Calculated properties

Within HSE06 on r2SCAN geometries, 4H-SiC (P63mc) with V on 1.56% of the Si sites (7.6×10²⁰ cm⁻³) (periodic array of neutral dopants, site beside 4 C (quasi-cubic), at the undoped r2SCAN lattice, site symmetry m, no spin-orbit coupling) (remark: not checked against measurements; another form is close in energy, and other methods may prefer it) is found to have a theoretical mean energy of the lowest majority-spin impurity band in the gap above the valence band edge of 0.29 eV, a theoretical bottom of the lowest majority-spin impurity band in the gap, above the valence band edge of 0.27 eV, a theoretical majority-spin lowest impurity band in the gap, top above the valence band maximum of 0.35 eV, an occupied fraction of the lowest majority-spin defect band in the energy gap of 100 %, a share on V of the lowest majority-spin impurity band in the gap of 70 % and a share on V's neighbours of the lowest majority-spin impurity band in the gap of 8 %.